{"compound": "Cs₂NpF₇", "space_group": "C2/c, no. 15", "method": "r²SCAN+U", "mean Bader basin volume (Cs) [Å³]": 34.4, "mean Bader basin volume (Np) [Å³]": 13.6, "mean Bader basin volume (F) [Å³]": 14.7}
{"compound": "Hf2ON2", "space_group": "P21/c", "method": "r2SCAN", "computed band gap [eV]": 2.6}
{"compound": "CsVF₄", "space_group": "P2/c, no. 13", "method": "r²SCAN+U", "electrons per atom (filled shells, Cs 5p)": 6.0, "band centre from the valence band top (filled shells, Cs 5p) [eV]": -7.38, "electrons per atom (filled shells, V 3d)": 2.9, "band centre from the valence band top (filled shells, V 3d) [eV]": -2.33, "electrons per atom (filled shells, F 2p)": 5.7, "band centre from the valence band top (filled shells, F 2p) [eV]": -4.61}
{"compound": "RaLa2ZnS5", "space_group": "I4/mcm", "method": "r²SCAN+rVV10", "volume [Å³ per atom]": 24}
{"compound": "YFe₆Sn₆", "space_group": "Immm, no. 71", "system": "119Sn Mössbauer resonance", "method": "r2SCAN", "mean isomer shift against CaSnO3 or SnO2 [mm/s]": 1.77}
{"compound": "zinc monoantimonide (ZnSb)", "space_group": "P2₁/c, no. 14", "measured": "ZnSb (orthorhombic, Pbca): band gap 0.5 eV (indirect)", "method": "HSE06", "computed least direct gap [eV]": 0.54, "computed band gap with spin-orbit coupling [eV]": 0.48, "computed least direct gap with spin-orbit coupling [eV]": 0.48}
{"compound": "Ca₅Pd₆Sn", "space_group": "Immm, no. 71", "method": "r2SCAN", "unscreened plasma energy of free electrons [eV]": 3.85, "least unscreened plasma energy over polarisations [eV]": 3.45, "lowest plasmon [eV]": 9.96, "plasmonic quality −ε1/ε2 at 633 nm": 0.92, "sunlight absorbed by an opaque piece [%]": 33, "daylight through a 10 nm film [%]": 46}
{"compound": "Sc₂MnPtC", "space_group": "P4/mmm, no. 123", "method": "r2SCAN", "interband ε2 (0.5 eV)": 47, "interband ε2 (0.75 eV)": 39, "interband ε2 (1 eV)": 27, "interband ε2 (1.25 eV)": 19, "interband ε2 (1.5 eV)": 14, "interband ε2 (2 eV)": 10}
{"compound": "CaThB₈", "space_group": "Cmmm, no. 65", "method": "r2SCAN", "mean interband ε2 from 800 to 2500 nm": 18}
{"compound": "Na₂LiBiCl₆", "space_group": "R3, no. 146", "method": "r²SCAN+rVV10", "formation energy [eV per atom]": -1.8}
{"compound": "La3SnO", "space_group": "C2/m", "method": "r²SCAN+rVV10", "permittivity at 633 nm (ε1)": 0.91, "permittivity at 633 nm (ε2)": 13}
{"compound": "cupric chromate (CuCrO₄)", "space_group": "C2/c, no. 15", "method": "r²SCAN shifted to the HSE06 gap", "refractive index at 589 nm (along b)": 2.08, "refractive index at 589 nm (at 21° from c)": 2.34, "refractive index at 589 nm (at 20° from a)": 2.35}
{"compound": "Sr₂Pd₃Cu", "space_group": "P6₃/mmc, no. 194", "method": "r2SCAN", "electrons per atom (filled shells, Pd 4d)": 9.6, "band centre from the Fermi level (filled shells, Pd 4d) [eV]": -2.76, "electrons per atom (filled shells, Cu 3d)": 9.8, "band centre from the Fermi level (filled shells, Cu 3d) [eV]": -2.56}
{"compound": "silver hexafluoroaluminate (Ag₃AlF₆)", "space_group": "Fm3̄m, no. 225", "method": "r2SCAN", "volume [Å³ per atom]": 14}
{"compound": "K₃CrNp₃S₈", "space_group": "R3̄m, no. 166", "method": "r²SCAN+rVV10", "plasma frequency [eV]": 0.97, "rms Fermi velocity [×10⁵ m/s]": 2.32, "resistivity times mean free path [×10⁻¹⁶ Ω m²]": 124, "lowest plasma frequency [eV]": 0.03, "highest plasma frequency [eV]": 1.19, "resistivity times mean free path along best axis [×10⁻¹⁶ Ω m²]": 82.7}
{"compound": "C₁₂H₁₀Ho₂O₁₆", "space_group": "P1̄, no. 2", "method": "r²SCAN+rVV10", "elastic constant (C24) [GPa]": 33.1, "elastic constant (C25) [GPa]": -1.2, "elastic constant (C26) [GPa]": 21.3, "elastic constant (C34) [GPa]": -7.5, "elastic constant (C35) [GPa]": -17.3, "elastic constant (C36) [GPa]": 7.6}
{"compound": "KCaInSe₃", "space_group": "Cmcm, no. 63", "method": "r²SCAN+rVV10", "computed band gap [eV]": 1.8}
{"compound": "Ca₃Au₃Ga₂", "space_group": "Cmcm, no. 63", "method": "r2SCAN", "mean Bader charge (Ca) [e]": 1.41, "mean Bader charge (Au) [e]": -1.41, "mean Bader charge (Ga) [e]": 0.00}
{"compound": "MgHfZr₂", "space_group": "P4/mmm, no. 123", "method": "r2SCAN", "quadrupole coupling size (Hf) [MHz]": 134, "highest NQR line (Hf) [MHz]": 28.8, "field gradient Vzz (Zr) [×10²¹ V/m²]": -0.02}
{"compound": "CaTiPd₆", "space_group": "P4/mmm, no. 123", "method": "r2SCAN", "permittivity at 633 nm (ε1)": -8.7, "permittivity at 633 nm (ε2)": 32}
{"compound": "Na₃Nd₂DySe₆", "space_group": "C2/m, no. 12", "method": "r²SCAN+rVV10", "electron density of states mass [m_e]": 1.3, "effective density of conduction states at 300 K [per cm³]": 3.5e+19, "distance to the next conduction band [eV]": 0.36, "hole mass [m_e]": 1.0, "hole density of states mass [m_e]": 2.2, "effective density of valence states at 300 K [per cm³]": 8.4e+19}
{"compound": "Gd₂Si₄CN₆", "space_group": "P2₁/c, no. 14", "method": "r2SCAN", "mean electron effective mass [electron masses]": 13.00}
{"compound": "Sr₂InRh₃O₈", "space_group": "R3m, no. 160", "method": "HSE06", "computed band gap [eV]": 3.0}
{"compound": "Sc₄BBi₂", "space_group": "I4/mmm, no. 139", "method": "r2SCAN", "field gradient Vzz (B) [×10²¹ V/m²]": -0.05, "field gradient's asymmetry (B)": 0.00, "quadrupole coupling size (B) [MHz]": 0.052, "highest NQR line (B) [MHz]": 0.026, "field gradient Vzz (Bi) [×10²¹ V/m²]": -16.2, "field gradient's asymmetry (Bi)": 0.00}